compound  space group  functional  mean electron effective mass [electron masses]
GaAl2InS6  Cm  DFT (PBE)  0.63